Calculated properties

ordered In₀.₅Al₀.₅P₀.₅As₀.₅ (R3m, no. 160), biaxially strained by +0.5% in the (0001) plane by DFT (r2SCAN) -> relative change in the (0001) interplanar spacing -0.263 %
zinc molybdenum oxide Zn₃MoO₆ (R3, no. 146), biaxially strained by +1% in the (0001) plane by DFT (r2SCAN) -> relative change in the (0001) interplanar spacing -0.118 %
1T-HfS₂, biaxially strained by +0.5% in the (0001) plane by r2SCAN+D3(BJ) -> relative change in the (0001) interplanar spacing -0.207 %
Ga₃B₂P₃Sb₂ (R3m, no. 160), biaxially strained by +0.5% in the (0001) plane by DFT (r2SCAN) -> relative change in the (0001) interplanar spacing -0.175 %